DFT results

Within PBE+D3(BJ), a 2D sheet of BiSbTe3 is found to have an ionisation energy of 5.21 eV.
A 2D sheet of Mo3TeSe5 was studied in DFT-PBE (remark: doubtful: the cell and its end members may not have kept one structure), where its alloy formation energy referenced to the corresponding MoTe2 and MoSe2 sheets equals 5.993 meV per atom.
Within DFT-r2SCAN, the (11-20) surface of wurtzite MgTe (P63mc) (11.4 Å film) is found to have an ionisation energy of 6.14 eV.
SnGeO4 (P-421m) was studied in DFT-PBEsol, where its a equals 4.600 Å, its cell parameter along the c axis equals 6.111 Å, its D_calc equals 6.559 g cm⁻³, its mean distance to the closest neighbouring atom equals 1.927 Å and its minimum nearest-neighbour distance equals 1.903 Å.